{"compound": "MoZrN2", "space_group": "P-6m2", "method": "DFT (PBE)", "electronic density of states near the Fermi level (within about 0.2 eV) [states/eV per atom]": 0.506, "avg. Fermi velocity vF [10⁵ m/s]": 2.713}